r²SCAN+U predicts that Ni₅O₆ (C2/m) (600 K) has an upper cut-off frequency enclosing 50% of the integrated spectral thermal conductivity κ(ω) for 100 nm grains of 105 cm⁻¹ and an upper cut-off frequency enclosing 90% of the integrated spectral thermal conductivity κ(ω) for 100 nm grains of 246 cm⁻¹.